First-principles data

| Crystal | Symmetry | Case | Theory | Closest separation of the As atom pair [Å] |
|---|---|---|---|---|
| Hf12As2S19Se3 | P1, #1 | far pair | r2SCAN+D3(BJ) | 6.076 |